Simulation summary

At the GFN1-xTB (tight binding) level, Mo4SSe7 (space group Pm) (remark: doubtful: it relaxed to a cell whose proportions differ from the given one's by over 8%) shows a mean atomic volume of 20.0 Å3/atom.

At the PBEsol level, SnPbSi2O8 (space group Pm) shows an effective mass of electrons of 0.29 m_0.

At the PET-OMat-S+D3(BJ) (machine-learned potential) level, Sn2HfS6 (space group C2/m, #12) (under an applied pressure of 3 GPa) shows a mean atomic volume of 20.7 Å3/atom.

At the AM05 level, PbCaP (space group P-6m2, #187) shows an average DOS within approximately ±0.2 eV of the Fermi level of 0.409 states/eV per atom and a mean Fermi velocity ⟨vF⟩ of 6.245 10⁵ m/s.

At the PBE level, Ga3LuO6 (space group Cm, #8) (biaxially strained by +1.2% in the (010) plane) shows an effective mass of electrons of 0.26 m_0.

According to LDA, TiHfZrSr3O9 (space group Amm2, #38) (biaxially strained by -0.75% in the (100) plane) has a hole eff. mass (directional harmonic avg.) of 1.331 m_0, a total energy per atom referenced to zero strain of 1.966 meV/atom and a mean biaxial stress (tension positive) of -3.004 GPa.

At the PET-OMat-S (machine-learned potential) level, TaNb4C2N3 (space group P-6m2, #187) shows a formation energy per atom of -0.80 eV per atom.

According to PBE, ordered Al1.5Ga0.5O3 (space group R-3, #148) has a crystallographic density Dx of 4.529 g/cm3, a mean NN distance of 1.880 angstrom, an a-axis length of 4.862 angstrom and a cell length c of 26.51 angstrom.

At the SevenNet-l3i5 (machine-learned potential) level, TiZrHf2O8 (space group P2, #3) (ε_[001] = +1.6%, uniaxial) shows a total energy per atom referenced to zero strain of 0.964 meV/atom and a uniaxial stress (tension positive) of 1.436 GPa.

According to LDA, LiBS2 (space group P3m1, #156) (ε_[0001] = -2%, uniaxial) has a mean atomic volume of 14.1 Å3/atom.

At the PBE level, Rh2Cu (space group I4/mcm) shows a net magnetic moment μ of 0.59 Bohr magnetons per atom.

At the PBE level, Zn3Be2Se2Te3 (space group R3m, #160) (remark: doubtful) shows an orientationally averaged electronic relative permittivity εr,∞ of 7.827 and a long-wavelength index of refraction (isotropic average) of 2.798.

At the PBE+D3(BJ) level, Pb3ZnO4 (space group P4mm, #99) (ε_[100] = +1%, uniaxial) (remark: without LO-TO splitting) shows a highest optical phonon frequency at Γ of 489 1/cm.

At the PBE+U level, CaMn4O7 (space group C2/c) shows a mean atomic volume of 15.0 Å3/atom.

At the WC level, Li2VNbO6 (space group Fm-3m) (remark: doubtful) shows a hole eff. mass (directional harmonic avg.) of 1.613 m_0.

According to PBEsol, La2Sr3K2O7 (space group Immm, #71) (+2.4% strain along the [100] axis, no transverse cell relaxation) has a calculated minimum vertical band gap of 2.385 eV.

At the PET-MAD-S 1.6 (machine-learned potential) level, AlGaO3 (space group Cm, #8) (ε_[001] = +1%, uniaxial) shows a total energy per atom referenced to zero strain of 0.823 meV/atom and a uniaxial stress (tension positive) of 2.727 GPa.

At the MACE-MPA-0+D3(BJ) (machine-learned potential) level, TiSi2O6 (space group C2, #5) shows a formation energy per atom of -3.03 eV per atom.

At the PBEsol level, Nb2BiGe2Sb (space group P4mm, #99) (biaxially strained by -0.8% in the (100) plane) shows an average DOS within approximately ±0.2 eV of the Fermi level of 0.281 states/eV per atom, a total energy per atom referenced to zero strain of 2.057 meV/atom and a mean biaxial stress (tension positive) of -1.982 GPa.

According to PBEsol, CrZrF6 (space group Fm-3m) has an average DOS within approximately ±0.2 eV of the Fermi level of 0.513 states/eV per atom, a spin polarization P close to the Fermi level of 100 % and a maximum atom-resolved spin moment of 3.198 Bohr magnetons.

According to PBEsol, ordered Hf0.25Zr0.75N (space group R-3m, #166) (ε_[0001] = -0.75%, uniaxial) (remark: doubtful) has a total energy per atom referenced to zero strain of 0.771 meV/atom.

At the PET-OMAD-S (machine-learned potential) level, AlGaAsSb (space group R3m, #160) (biaxially strained by +2.4% in the (0001) plane) (remark: without LO-TO splitting) shows a highest optical phonon frequency at Γ of 347 1/cm.

At the PBEsol level, InBN2 (space group R3, #146) shows a mean atomic volume of 12.3 Å3/atom.

According to PET-OMat-S (machine-learned potential), CuAu-I ordered Ga0.5In0.5As (biaxially strained by +1% in the (001) plane) has a lowest q = 0 optical phonon frequency ν_opt (minus sign if imaginary) of 53.89 1/cm.

At the MACE-MPA-0+D3(BJ) (machine-learned potential) level, AlBi2ScO6 (space group P-6m2, #187) shows a modulus of rigidity (Hill average) of 45.14 GPa, an isotropic Young's modulus in the Voigt–Reuss–Hill (VRH) scheme of 122.2 GPa, an elastic constant C11 of 173.7 GPa, an elastic constant C12 of 121.8 GPa, an elastic constant C13 of 111.3 GPa and an elastic constant C33 of 214.5 GPa.

According to PBE+U, SnMn3PbO9 (space group Cc, #9) has a formation energy per atom of -1.51 eV per atom.

At the PBE+D3(BJ) level, ordered W0.75Mo0.25Te2 (space group Pm, #6) (+2.25% strain along the [001] axis, no transverse cell relaxation) shows an average DOS within approximately ±0.4 eV of the Fermi level of 0.305 states/eV per atom, a total energy per atom referenced to zero strain of 1.659 meV/atom and a uniaxial stress (tension positive) of 0.772 GPa.

At the rev-vdW-DF2 level, MgPbSe2 (space group P-6m2, #187) shows a mean atomic volume of 33.3 Å3/atom.

According to r2SCAN, delta-SnAu (space group P63/mmc, #194) (biaxially strained by +3% in the (10-10) plane) has a calculated energy gap of 0.00 eV. In the lab, unstrained SnAu (B8_1, P63/mmc) shows a band gap of 0 eV (a metal, no gap).

According to PBEsol, Ag2S (space group Cmcm, #63) (biaxially strained by -0.8% in the (001) plane) has a d_max from S to its first coordination shell of 2.612 angstrom.

According to CHGNet 0.3.0 (machine-learned potential), PbTe (space group P63/mmc, #194) (biaxially strained by -4.5% in the (0001) plane) has a total energy per atom referenced to zero strain of 16.24 meV/atom and a mean biaxial stress (tension positive) of -1.619 GPa.

At the PBE level, 2H-AlAgO2 (biaxially strained by +1.5% in the (0001) plane) (remark: doubtful) shows a hole eff. mass (directional harmonic avg.) of 2.293 m_0.